Computed values

HfZrSb [Pnma]
functional: r2SCAN
volume per atom: 22.3 Å³/atom

ZnBeSi2N4 [I-4]
functional: the study of doping limits (r2SCAN, against HSE06's band edges)
n-type Fermi-level pinning position below the conduction band edge: 0.57 eV
p-type pinning energy relative to the VBM: 2.01 eV
doping limit (lesser of n-type and p-type): 0.57 eV

MgSnAsP [I2_12_12_1]
functional: HSE06+D3
calculated Eg: 1.91 eV

CuTi6N4 [R-3m]
functional: r2SCAN
volume per atom: 11.3 Å³/atom

olivine-type Mg2SiS4 [Pnma]
functional: r2SCAN, without spin-orbit coupling, over all directions
average electron effective mass: 0.47 m0

Sr2FeCrAsO3 [P4/nmm]
functional: r2SCAN
maximum magnetic moment on an individual atom: 2.87 μ_B
saturation magnetic polarisation Js: 0.00 T
energy advantage of parallel spin alignment over the best alternative arrangement: -142 meV per magnetic atom

ZrMnPd6(112) [P4/mmm]
functional: r2SCAN
ΔE_ads(CO) at the r²SCAN level: -2.067 eV

D019 Fe3Ge(21-30)
functional: r2SCAN
work function φ: 4.35 eV

FeHf14ZrO32 [P1]
functional: r2SCAN0
ΔEf: -3.69 eV/atom

delafossite copper scandium oxide [R-3m]
functional: r2SCAN+rVV10
net magnetization: 0.00 μB/atom

Sm2(CN2)3 [R-3c]
functional: r2SCAN
remark: 4f levels left out
calculated Eg: 4.20 eV

NdAuIn [P-62m]
functional: r2SCAN
modulus of elasticity in shear: 31 GPa
E-modulus: 82 GPa

Sr2PdSn6(11-21) [P-3m1]
functional: r2SCAN
surface energy: 0.47 J/m^2

Sr24Hf5ZrO36 [P-3]
functional: r2SCAN
incompressibility: 96 GPa

B2 TiTc
functional: r2SCAN
ΔEf: -0.53 eV/atom

HfNbB3 [Cmcm]
functional: PBEsol
calculated Eg: 0.00 eV